r2SCAN+D3(BJ) predicts that Zr2SiAsTe2 (space group P-4m2) (+2.25% biaxial strain parallel to (001)) has a lowest optical phonon at the zone centre (negative if imaginary) of 68.65 cm⁻¹.
LAK gives Mn2RhB2 (space group Cmmm) a density of states within about 0.2 eV of the Fermi level of 0.341 states/eV per atom, a spin polarisation near the Fermi level of 38.52 % and a largest spin moment on one atom of 3.274 μB.
r2SCAN meta-GGA predicts that MgSc3FeCo (space group I4/mmm) has an energy of formation of -0.10 eV per atom.
GGA-PBEsol gives InAl4N2As3 (space group I-4m2) a volume of 17.6 Å³ per atom.
HSE06 hybrid DFT gives La6AsPSe4 (space group C2/m) a theoretical band gap of 0.00 eV.
r2SCAN meta-GGA predicts that Ba2SH2 (space group P-3m1) (at p = 3 GPa) (remark: without LO-TO splitting) has a top optical phonon of 815 cm⁻¹.
GGA-PBEsol predicts that Cd4ZnSSe4 (space group R3m) has an energy of formation of -0.59 eV per atom.
SOGGA11-X predicts that EuMnSbF (space group Pmmn) (at p = 4.5 GPa) has a theoretical smallest direct gap of 2.776 eV and a largest spin moment on one atom of 6.749 μB.
OFR2 predicts that Hf5Cr (space group P4/mmm) has a net moment of 0.39 μB per atom.
PBEsol+D3(BJ) predicts that BeZn2Se2Te (space group P3m1) (remark: doubtful: it includes the strain energy of another functional's geometry) has an energy of formation of -0.51 eV per atom.
HSE06 hybrid DFT gives CaTi2O5 (space group C2) an energy of formation of -3.23 eV per atom.
GGA-PBEsol predicts that Au2HgSnTe4 (space group I-42m) has a density of states within about 0.2 eV of the Fermi level of 0.165 states/eV per atom, a shear modulus (Hill average) of 13.81 GPa, a Young's modulus (Hill average) of 38.00 GPa, an elastic constant C11 of 62.26 GPa, an elastic constant C12 of 45.30 GPa and an elastic constant C13 of 45.57 GPa.